Simulation summary

1. hexagonal Ti4InSiN2 (P-6m2): r2SCAN density of states within about 0.2 eV of the Fermi level 0.506 states/eV per atom
2. Ru3PtAl4 (Pmmm): r2SCAN density of states within about 0.2 eV of the Fermi level 0.496 states/eV per atom
3. PtAgGa6 (P-6m2): HSE06 density of states within about 0.2 eV of the Fermi level 0.314 states/eV per atom
4. BaSrFe2C6 (Fm-3m), on the lattice of BaSrFe2O6: PBEsol density of states within about 0.2 eV of the Fermi level 0.911 states/eV per atom, spin polarisation near the Fermi level 19.44 %, largest spin moment on one atom 0.790 μB
5. RuRh4Al5 (P4/m): WC density of states within about 0.2 eV of the Fermi level 0.160 states/eV per atom
6. trigonal TiTa3C2P2 (P3m1): HSE03+SOC density of states within about 0.2 eV of the Fermi level 0.225 states/eV per atom
7. hexagonal Rh (P63/mmc): HSE06 density of states within about 0.2 eV of the Fermi level 1.099 states/eV per atom, mean Fermi velocity 4.758 10⁵ m/s
8. cubic NbTi2Mo (Fm-3m): rev-vdW-DF2 density of states within about 0.2 eV of the Fermi level 1.855 states/eV per atom, mean Fermi velocity 3.900 10⁵ m/s, shear modulus (Hill average) 8.19 GPa, Young's modulus (Hill average) 24.15 GPa, elastic constant C11 200.9 GPa, elastic constant C12 141.6 GPa
9. GeSbTe3 (P21/m): SCAN (remark: doubtful) density of states within about 0.2 eV of the Fermi level 0.547 states/eV per atom
10. tetragonal Co3GeAl2 (P4/mmm): HSE06 density of states within about 0.2 eV of the Fermi level 0.264 states/eV per atom, spin polarisation near the Fermi level 1.95 %, shear modulus (Hill average) 88.47 GPa, Young's modulus (Hill average) 224.1 GPa, elastic constant C11 271.2 GPa, elastic constant C12 109.7 GPa
11. CdCuSb2 (Amm2), on the lattice of AuCuSb2: HSE06 density of states within about 0.2 eV of the Fermi level 0.267 states/eV per atom, mean Fermi velocity 12.29 10⁵ m/s
12. TaV2Ge6 (C222): r2SCAN+SOC density of states within about 0.2 eV of the Fermi level 0.472 states/eV per atom
13. trigonal SrMgAu2Ga2 (P-3m1): r2SCAN density of states within about 0.2 eV of the Fermi level 0.319 states/eV per atom, Drude plasma energy (mean over directions) 5.593 eV, Drude plasma energy (in the basal plane) 6.676 eV, Drude plasma energy (along c) 2.168 eV, resistivity times mean free path, ρλ (mean over directions) 14.99 10⁻¹⁶ Ω m², resistivity times mean free path, ρλ (in the basal plane) 10.83 10⁻¹⁶ Ω m²
14. cubic HfCo3 (Pm-3m): SCAN density of states within about 0.2 eV of the Fermi level 0.359 states/eV per atom, mean Fermi velocity 3.034 10⁵ m/s, spin polarisation near the Fermi level -91.43 %, largest spin moment on one atom 1.154 μB
15. cubic Zr2VMo (Fm-3m): PBEsol (remark: not the ground state) density of states within about 0.2 eV of the Fermi level 1.314 states/eV per atom, mean Fermi velocity 3.782 10⁵ m/s, spin polarisation near the Fermi level -14.99 %, largest spin moment on one atom 1.796 μB
16. Mo5W (P4/mmm), on the lattice of Ta5W: r2SCAN+SOC density of states within about 0.2 eV of the Fermi level 0.546 states/eV per atom
17. tetragonal Pd5ZnSe (P4/mmm): PBEsol density of states within about 0.2 eV of the Fermi level 0.255 states/eV per atom
18. orthorhombic TaMoAuPt (Pmmm): rev-vdW-DF2 density of states within about 0.2 eV of the Fermi level 0.932 states/eV per atom, mean Fermi velocity 3.352 10⁵ m/s, shear modulus (Hill average) 103.0 GPa, Young's modulus (Hill average) 270.7 GPa, Poisson's ratio (Hill average) 0.315, longitudinal speed of sound in a polycrystal 4.714 km/s
19. tetragonal TiPt6Pd (P4/mmm), +2% biaxial strain in the (001) plane: LDA (VWN)+SOC density of states within about 0.2 eV of the Fermi level 1.001 states/eV per atom
20. orthorhombic ZrRhPdAu (Pmmm): r2SCAN+SOC density of states within about 0.2 eV of the Fermi level 0.187 states/eV per atom, mean Fermi velocity 3.697 10⁵ m/s
21. Cu2Al5 (C2/m): rMS-RPBEl density of states within about 0.2 eV of the Fermi level 0.330 states/eV per atom
22. tetragonal Mo7Cu (P4/mmm): HISS density of states within about 0.2 eV of the Fermi level 0.637 states/eV per atom
23. trigonal ZrSnSe2Te2 (P3m1), on the lattice of ZrTiSe2Te2: LDA density of states within about 0.2 eV of the Fermi level 0.451 states/eV per atom
24. tetragonal Ru2Ga3 (I4/mmm), +0.75% uniaxial strain along [100]: HISS density of states within about 0.2 eV of the Fermi level 0.231 states/eV per atom, energy relative to the unstrained cell 0.611 meV/atom, uniaxial stress, positive in tension 1.946 GPa